First-principles data

Formula, System, Functional, Remark, Transition level above valence band of GaAs (+1/-2) [eV], Transition level below conduction band of GaAs (+1/-2) [eV], Transition level above valence band of amorphous Al2O3 (+1/-2) [eV], Transition level below conduction band of amorphous Al2O3 (+1/-2) [eV]
Ga vacancy (V_Ga) near the Al2O3/Ga-terminated GaAs(001) interface, "9.0 Å into the GaAs from interface 2, the lower cation-terminated (001) face of GaAs against Al2O3, at a site bonded to 4 As", DFT-HSE06, one site in one model; the defect moves or rebonds away from this site; not converged with the cell's size; this method missed its lab check, 0.46, 0.78, 3.27, 2.17